According to RPBE ΔSCF on r2SCAN+rVV10 geometries, a surface Rh atom (bonded to 9 Rh, and to Cl of the adsorbate; level with the adsorbate-free surface's top heavy atom; one of 3 alike) beside intact adsorbed SiHCl3 on bare Rh(111) (coverage 1.01 per nm²) (remark: its lab check passed, but had no case like this; at best metastable, as a reacted form is lower) has a Rh 3d5/2 BE (vs. EF, one-point calibration to experiment) of 306.76 eV and a rhodium 3d5/2 core-electron binding energy shift (ΔCEBE) from the same level in the substrate of -0.46 eV.